compound  space group  theory  remark  ω_max(Γ) [cm^-1]
SnZnSeTe  Pm  GGA-PBEsol  without LO-TO splitting  226